W2OsGa (P4/nmm) by r²SCAN -> bulk modulus 279 GPa
ScAlO₃ (P6₃cm) by r²SCAN -> bulk modulus 204 GPa; vs observed: ScAlO3 (orthorhombic perovskite, Pnma): bulk modulus 218 GPa (298 K)
Bi₄UNb₁₀TcO₃₆ (P1̄) by r²SCAN -> bulk modulus 83 GPa
Cs2MnSe2 (P42/m) by r2SCAN+rVV10 -> bulk modulus 8 GPa
MgZr₂TiC₂N₂ (R3̄m) by r²SCAN -> bulk modulus 212 GPa
V₂In₂N (R3̄m) by r²SCAN -> bulk modulus 113 GPa
Cs2Mg5B4N8 (C2/c) by r²SCAN -> bulk modulus 48 GPa
ordered Ga₀.₅Al₁.₅O₃ (P2₁/m) by r²SCAN -> bulk modulus 199 GPa